formula, space group, system, theory, remark, result
CHCNH adsorbed on Co/Si-terminated CoSi2(110), -, -, rev-vdW-DF2, -, length of the N–H bond in the adsorbed state 1.03 Å
"O-covered Ir(111) (0.25 ML, fcc sites, 2×2)", -, "surface O atom (bonded to Ir, and to Ti of the adsorbate; 0.7 Å above the adsorbate-free surface's top heavy atom) beside intact adsorbed Ti(OMe)4, 0.98 nm⁻² coverage", r2SCAN ΔSCF on r2SCAN+rVV10 geometries, "its lab check passed, but had no case like this; a bond of the surface opens", "O 1s BE (vs. EF, one-point calibration to experiment) 529.33 eV"
Sc single atom on defective free-standing 1H-WS2 monolayer with a four-atom vacancy (1 W + 3 neighbouring S) cut from the upper side, -, -, RPBE on r2SCAN+rVV10 geometries, the same calculation in r2SCAN+rVV10 missed its lab check, "E_sheet + E_free atom − E_sheet+atom at the most stable site 5.70 eV; saddle-point energy for passing through, measured from the free-atom limit -5.34 eV; most favorable site energy, adatom on the perfect sheet as reference -4.52 eV; relative energy of the pass-through transition state (zero: adatom on pristine sheet) -4.16 eV"
wurtzite GaN, P63mc, "P on N's site next to S on N's site, charge +1, C1 symmetry", RPBE at r2SCAN's lattice, -, average distance between the defect P atom and 4 neighboring Ga atoms 2.196 Å
an extra S atom in amorphous Ti37Al27C36, -, "in one cell, at the highest saddle of the easiest endless path, with nearby atoms Al 2.24, Al 2.25, Al 2.35, Ti 3.14, Ti 3.14, Ti 3.28 Å away, without zero-point energy", RPBE on rescaled r2SCAN geometries, "not checked against measurements; a cell of the glass isn't fully settled; the settled glass's own saddles weren't calculated, which makes the barrier unsure; for H in metallic glasses such barriers are mostly above the measured ones; a learned potential made the glass", permeation activation energy EP per atom relative to S2 gas in its triplet state 0.24 eV
amorphous SiO2 bearing 4.1 fluorine atoms per square nanometer, -, "Hf atom (bonded to 4 O, and to O of the surface) of intact adsorbed Hf(OMe)4, 0.69 nm⁻² coverage", HSE06 ΔSCF on r2SCAN+rVV10 geometries, "not checked against measurements; one small patch, and a learned potential made the glass; the surface is metastable, as it has a lower form; at best metastable, as a reacted form is lower; less sure for a transition metal in a compound", core-level Hf 4f7/2 binding-energy shift relative to Hf bonded to 4 O in gaseous Hf(OMe)4 1.01 eV
the reaction SiHCl3* → SiHCl2* + Cl* on Ni/Si-terminated NiSi(111) precovered with 7.8 Ni per nm², -, 1.16 nm² cell, harmonic transition-state theory on RPBE//rev-vdW-DF2, "only an estimate, as no saddle converged", "log10 γ at 300 °C, γ = reaction probability per gas-surface collision -1.3"
"Al(111) surface, no adsorbates or surface termination groups", -, "reaction Br* + H* → HBr (ligand's removal by adsorbed hydrogen; following HBr → Br* + H*), surface cell area 1.10 nm²", rev-vdW-DF2//r2SCAN+rVV10, not checked against measurements, "E_rxn to fully separated products 1.24 eV; ΔE(ads. products), pre-desorption reaction energy 1.01 eV; product desorption energy 0.23 eV"